Calculated properties

Br2 Cl2 Cu1 In1 Tl1 (I4mm) by HSE06 (remark: doubtful: it includes the strain energy of another functional's geometry) => relative energy vs. Cmcm ordering -5.059 meV per atom
Ag1 C1 N1 O1 (Cm) by SevenNet-l3i5 (machine-learned potential) (remark: doubtful: it includes the strain energy of another functional's geometry) => relative energy vs. Cmcm ordering 25.18 meV per atom
Al1 Ba3 O6 Sc1 (Cmmm) by HSE12s (remark: doubtful: it includes the strain energy of another functional's geometry) => relative energy vs. Cmcm ordering 2.891 meV per atom